{"formula": "MgBa₂SeO₆", "sg": "Fm3̄m, cubic", "xc": "r2SCAN + spin-orbit coupling", "thermoelectric power of the undoped crystal at 900 K [uV/K]": -620}
{"formula": "RhSF", "sg": "P3m1, trigonal", "xc": "r2SCAN+rVV10 and r2SCAN", "maximum squared thickness-shear coupling factor [%]": 0.5, "highest transverse thin-film piezoelectric coefficient e31,f [C/m2]": 0.45, "maximum piezoelectric energy-harvesting figure of merit (FOM) [GPa]": 3.8}
{"formula": "KH₄F₅", "sg": "I4₁/a, tetragonal", "xc": "DFT (r2SCAN)", "K-projected ⟨ωph⟩ [1/cm]": 126, "H-projected ⟨ωph⟩ [1/cm]": 1579, "F-projected ⟨ωph⟩ [1/cm]": 222}
{"formula": "silver orthosilicate (Ag₄SiO₄)", "sg": "P4₂/n, tetragonal", "case": "mobile holes (h⁺)", "xc": "HSE06 + spin-orbit coupling", "maximum PF/τ at 300 K [×10¹⁰ W/(m K² s)]": 8.5, "maximum PF/τ at 600 K [×10¹⁰ W/(m K² s)]": 21, "maximum PF/τ at 900 K [×10¹⁰ W/(m K² s)]": 28}
{"formula": "CsSbO₂", "sg": "C2/c, monoclinic", "case": "calculated at 300 K", "xc": "DFT (r2SCAN)", "third-order anharmonic force in classically sampled thermal configurations as a percent of the harmonic force": 19, "four-phonon scattering as a percentage of all scattering of heat-carrying phonons": 24, "percentage contribution of tunneling to thermal conductivity": 10}
{"formula": "CdC4N2H4Cl2", "sg": "C2/m", "case": "electrons", "xc": "r2SCAN + spin-orbit coupling", "absolute Seebeck coefficient S(T = 600 K) at doping level N = 1e+18 cm⁻³ [uV/K]": -666, "absolute Seebeck coefficient S(T = 600 K) at doping level N = 1e+19 cm⁻³ [uV/K]": -468, "absolute Seebeck coefficient S(T = 600 K) at doping level N = 1e+20 cm⁻³ [uV/K]": -273, "absolute Seebeck coefficient S(T = 600 K) at doping level N = 1e+21 cm⁻³ [uV/K]": -99}
{"formula": "Li4(OH)3Cl", "sg": "P21/m", "xc": "DFT (r2SCAN)", "ΔHf [eV atom⁻¹]": -1.73}
{"formula": "Mn₂NdBaO₅", "sg": "P4/mmm, tetragonal", "xc": "r2SCAN+U", "remark": "has imaginary modes; may be too low, without LO-TO splitting", "phonon cut-off frequency ν_max [1/cm]": 550}
{"formula": "Sm2ReO5", "sg": "P4/n", "case": "at 600 K", "xc": "DFT (r2SCAN)", "lattice heat conductivity [W/(m·K)]": 2.3, "lattice thermal conductivity without isotope scattering [W/(m·K)]": 2.3, "lattice thermal conductivity at a grain size of 100 nm [W/(m·K)]": 1.9, "lattice thermal diffusivity [mm²/s]": 0.79, "CV [MJ/(m³ K)]": 2.89, "anharmonic linewidth/frequency (heat-capacity-weighted, %)": 4.8}
{"formula": "Sr2Nb2O7", "sg": "Cmc21", "xc": "DFT (r2SCAN)", "largest electro-optic tensor element rij [pm/V]": 23.2, "max. electro-optic FOM (n³r) [pm/V]": 218, "maximum n³r/ε with ε along the applied field [pm/V]": 5.63}
{"formula": "beta-germanium(IV) nitride", "sg": "P6₃/m, hexagonal", "xc": "DFT (r2SCAN)", "rms displacement of Ge along c at 298 K [angstrom]": 0.052, "rms displacement of Ge perpendicular to c at 298 K [angstrom]": 0.058, "rms displacement of N along c at 298 K [angstrom]": 0.066, "rms displacement of N perpendicular to c at 298 K [angstrom]": 0.077}
{"formula": "tungstic oxide (WO₃)", "sg": "P6₃/mcm, hexagonal", "experiment": "WO3 (P21/c): electronic permittivity 5 (300 K)", "xc": "DFT (r2SCAN)", "average electronic permittivity εel": 5.04}